HSE12 predicts that a tungsten-on-tantalum substitution (W_Ta) (site 1 of 3) in Al3Ta5 [Cmmm] (1 in every 20 substituted) has an electronic DOS in a window of about ±0.4 eV centered on the Fermi energy of 0.369 states/eV per atom.

MACE-MPA-0+D3(BJ) (machine-learned potential) gives a neutral carbon-on-germanium antisite defect (C_Ge) in Sn2Si4C5Ge [P2] (48-atom cell, μi = μi(pure element)) a defect formation enthalpy ΔHf of -0.9 eV.

DFT (r2SCAN) gives MoTa2Ge2Si4 [C2] a unit-cell parameter a of 4.767 Å, a cell length b of 8.358 Å, a lattice parameter c of 6.596 Å, a density of 9.042 g/cm³, a mean NN distance of 2.564 Å and a cell angle beta (conventional cell) of 90.11 deg.

DFT (LDA) gives Cr3V(0 0 1) surface [Cmcm] (8.1 Å slab) an electronic DOS in a window of about ±0.2 eV centered on the Fermi energy of 0.997 states/eV per atom.

DFT (r2SCAN) gives NaTmS2 [R-3m] an electronic DOS in a window of about ±0.4 eV centered on the Fermi energy of 0.501 states/eV per atom, a DOS spin polarization near EF of -89.98 % and a maximum spin magnetic moment on a single atom of 1.843 μ_B.

SevenNet-l3i5 (machine-learned potential) gives NiPt2CoFe6 [P4mm] a G_VRH of 48.17 GPa, a polycrystalline Young's modulus (Hill) of 132.1 GPa, an elastic stiffness constant C11 of 204.0 GPa, an elastic stiffness constant C12 of 134.3 GPa, an elastic stiffness constant C13 of 164.8 GPa and an elastic stiffness constant C33 of 214.3 GPa.

hybrid DFT (HSE06) predicts that Hf3BSe3(0 1 0) surface [P21/m] (3.6 Å slab) has an ionisation energy of 4.2 eV.

DFT (r2SCAN) predicts that a lithium-on-zinc substitution (Li_Zn) in ZnRh9W2 [P4/mmm] (1 in every 4 substituted) has a unit-cell parameter a of 3.829 Å, a lattice parameter c of 11.42 Å, a mean distance between the dopant and its 12 nearest neighbours of 2.727 Å and an atomic volume change ΔΩ/Ω0 of -0.186 %.

PET-OMat-S (machine-learned potential) predicts that Mg substituting for Nb (4-fold site) in gamma-Nb4N3 [I4/mmm] (1 in 20) has a ΔE_sub of 0.3 eV.

DFT (r2SCAN) predicts that Hf substituting for In in delafossite AgInO2 [R-3m] (1 in 7) (remark: doubtful) has a ΔE_sub of -4.6 eV.

hybrid DFT (HSE06) gives a (101) film of Nb5Ga3 (about 11 Å thick, with Hf for the outermost Nb) a computed energy gap of 0.0 eV.

DFT-PBEsol predicts that WVNbTa [F-43m] (remark: without LO-TO splitting) has an ω_max(Γ) of 248 cm-1.

DFT-PBEsol predicts that the (110) surface of Li2SiO3 [Cmc21] (9.3 Å film) has an E_vac − E_CBM of 1.5 eV.

rMS-RPBEl gives a manganese-on-chromium substitution (Mn_Cr) (next to 8 Cr) in Cr4V3 [R-3] (1 in every 16 substituted) (remark: doubtful: it includes the strain energy of another functional's geometry) a ΔE_sub of -0.2 eV.

DFT (r2SCAN) predicts that GaYb(1 1 0) surface [Pm-3m] (10.0 Å slab) has a mean NN distance of 3.029 Å, a z_max − z_min of the slab's atomic positions of 8.017 Å and a separation of the closest pair of atoms of 3.012 Å.

r²SCAN+SOC predicts that a neutral Pd-on-La antisite in LaPdIn [P31m] (27-atom cell) has an electronic DOS in a window of about ±0.4 eV centered on the Fermi energy of 0.623 states/eV per atom.

PBEsol+SOC predicts that Cu5O8 [F-43m] has an electronic DOS in a window of about ±0.4 eV centered on the Fermi energy of 0.766 states/eV per atom, a maximum spin magnetic moment on a single atom of 0.498 μ_B and a maximum on-site orbital magnetic moment (absolute value) of 0.040 μ_B.

hybrid DFT (HSE06) predicts that a neutral Pd interstitial in Ba8Pd3Cu [R-3m] (24-atom cell, from the pure elements) (remark: doubtful: it includes the strain energy of another functional's geometry) has a defect formation enthalpy ΔHf of -1.3 eV.

DFT (r2SCAN) predicts that the (010) surface of Ca3PdNi [P21/m] (4.2 Å film) has an electronic DOS in a window of about ±0.2 eV centered on the Fermi energy of 0.598 states/eV per atom.

BEEF-vdW predicts that a neutral cobalt interstitial (Co_i) in Co2Ti5 [C2/c] (28-atom simulation cell, Co-rich chemical potentials) (remark: doubtful: it includes the strain energy of another functional's geometry) has a defect formation enthalpy ΔHf of 0.1 eV.

DFT (r2SCAN) gives a neutral aluminum-on-platinum antisite defect (Al_Pt) (12-fold site) in AlPdPt2 [Fmmm] (32 atoms per supercell) a mean radial shift ⟨Δr⟩ of the defect's first neighbours (negative if inward) of -0.014 Å and a largest displacement magnitude among host-lattice atoms of 0.165 Å.

EAM (force field) gives Cu2NiCo4 [R3m] a bulk elastic modulus of 156 GPa.

DFT (LDA) gives Al4YMg [P-3m1] a computed energy gap of 0.0 eV.

rev-vdW-DF2 predicts that Al2SrGe2O8 [P-3] (remark: doubtful) has a harmonic mean of the directional hole effective masses of 5.762 m_0.

SOGGA predicts that the (010) surface of Cd5Se3Te2 [R3m] (6.6 Å film) has an ionisation energy of 5.4 eV.

hybrid DFT (HSE06) gives strontium fluorotitanate(11-20) surface [R-3m] (14.3 Å slab) an ionisation energy of 10.9 eV.

hybrid DFT (HSE06) gives Cd substituting for Ga in Sr3Ga3Si2SbO14 [P321] (16.7% Cd) a unit-cell parameter a of 8.314 Å, a lattice parameter c of 5.155 Å, a mean distance between the dopant and its 4 nearest neighbours of 2.116 Å and an atomic volume change ΔΩ/Ω0 of 1.903 %.

DFT (r2SCAN) gives a cadmium-on-indium substitution (Cd_In) in In2Ti5 [C2/m] (1 in every 8 substituted) an electronic DOS in a window of about ±0.4 eV centered on the Fermi energy of 1.046 states/eV per atom.

DFT (r2SCAN) predicts that a neutral interstitial hydrogen atom (H_i) in CuAu4 [C2/m] (30 atoms per supercell) has a largest displacement magnitude among host-lattice atoms of 0.129 Å.

DFT (r2SCAN) predicts that a neutral interstitial helium atom (He_i) in CaBa5 [P4/mmm] (24-atom simulation cell, Ca-rich chemical potentials) has a defect formation enthalpy ΔHf of 0.7 eV.

DFT-PBEsol gives ordered W0.5Mo0.5S1.25Te0.75 [P3m1] a computed HOMO-LUMO energy gap ΔEHL of 0.037 eV.

r²SCAN+D3(BJ) gives a neutral oxygen interstitial (O_i) in RbO8 [P4/mmm] (36 atoms per supercell) (remark: doubtful: the cell, or its vacuum, may be too small for this result) a largest displacement magnitude among host-lattice atoms of 0.799 Å.